Computed values

Pt2CuAl (I4/mmm); r2SCAN meta-GGA; density of states within about 0.2 eV of the Fermi level 0.226 states/eV per atom; mean Fermi velocity 10.12 10⁵ m/s
Mn₂Rh₃Sb (P3̄m1, #164); HSE06 hybrid DFT; density of states within about 0.2 eV of the Fermi level 0.210 states/eV per atom; spin polarisation near the Fermi level 70.34 %; largest spin moment on one atom 4.230 μB
Rh8Pt, (110) film, about 11 Å thick ({100} on the underlying cubic axes); optB88-vdW; density of states within about 0.2 eV of the Fermi level 1.464 states/eV per atom
FePt₂Ni, thin (100)-oriented layer, thickness t ≈ 9 Å; HSE06 hybrid DFT; density of states within about 0.2 eV of the Fermi level 0.300 states/eV per atom; spin polarisation near the Fermi level -18.06 %; largest spin moment on one atom 3.661 μB
Ta₃AsP₂ (P6̄m2, #187), (112̄0) face, 5.0-Å-thick slab; HISS; density of states within about 0.2 eV of the Fermi level 0.545 states/eV per atom
Ag₂CuAl (P4mm, #99), (110) face, 4.3-Å-thick slab; HSE06 hybrid DFT; density of states within about 0.2 eV of the Fermi level 0.447 states/eV per atom
HfZrCSi (P4/mmm, #123), (110) face, 10.0-Å-thick slab; GGA-PBEsol; density of states within about 0.2 eV of the Fermi level 0.220 states/eV per atom
Rh₃Ni (I4/mmm, #139), (100) face, 7.4-Å-thick slab; GGA-PBEsol; density of states within about 0.2 eV of the Fermi level 1.988 states/eV per atom; largest spin moment on one atom 0.001 μB